Calculated properties

Hf$_{3}$ZrS$_{4}$Se$_{4}$ (space group Pm), 2D sheet, layer count 1 | DFT-HSE06 | electron affinity 4.9 eV
In$_{2}$ScGaO$_{6}$ (space group R3), Cd replacing Ga ($\mathrm{Cd_{Ga}}$), sublattice concentration 1/4 | DFT-PBEsol | net spin magnetisation per cell 1 μB | maximum local spin moment 0.107 μB